Os4CdB4Pb (Cmmm) by GGA-PBEsol → density of states N(E) averaged over approximately EF ± 0.2 eV 0.537 states/eV per atom
Ga3AlPAs3 (Cm) by GFN1-xTB (tight binding) → atomic volume 23.0 Å³ per atom
InScO3 (R3c), at 20 gigapascals by PBEsol0 → computed band gap Eg 5.63 eV
MoCrGe2S2 (P2/m) by GGA-PBEsol → lattice parameter a 6.044 Å, cell length b 2.820 Å, cell parameter along the c axis 6.094 Å, crystal density 5.774 g/cm3, average nearest-neighbor distance 2.359 Å, lattice angle β of the conventional cell 98.30 deg